{"formula": "FeScSi (100)", "sg": "I4/mmm", "case": "film thickness 3.8 Å", "xc": "hybrid DFT (HSE06)", "calculated energy band gap [eV]": 0.00}
{"formula": "Au2PRbSe4", "sg": "I222", "xc": "DFT (r2SCAN)", "V/N [Å^3/atom]": 29.7}
{"formula": "Fe2NiPt", "sg": "I4/mmm", "case": "neutral missing Fe atom (v_Fe), supercell of 32 atoms", "xc": "DFT (r2SCAN)", "average displacement of first-nearest-neighbor atoms away from the defect site [Å]": -0.045, "maximum atomic displacement in the host lattice [Å]": 0.170}
{"formula": "ordered Sn0.5Ge0.5Si2N4", "sg": "Pm", "xc": "PBEsol+D3", "heat of formation [eV per atom]": -0.91}
{"formula": "corundum-type vanadium sesquioxide (10-11)", "case": "film thickness 4.0 Å", "xc": "hybrid DFT (HSE06)", "highest spin moment of any atom [Bohr magnetons]": 1.748}
{"formula": "Ag3InLa3 (001)", "sg": "P-1", "case": "film thickness 14.6 Å", "xc": "vdW-DF3-opt1", "remark": "doubtful: it includes the strain energy of another functional's geometry", "specific surface energy [J m-2]": 0.90}
{"formula": "HfRh6Si4", "sg": "P-6m2", "case": "Ir replacing Rh (Ir_Rh) (5-fold site), 1 of 18 replaced", "xc": "DFT (LDA)", "average DOS within approximately ±0.4 eV of the Fermi level [states/eV per atom]": 0.410}
{"formula": "NiSiTa", "sg": "P-62m", "xc": "HLE17", "average DOS within approximately ±0.4 eV of the Fermi level [states/eV per atom]": 0.689}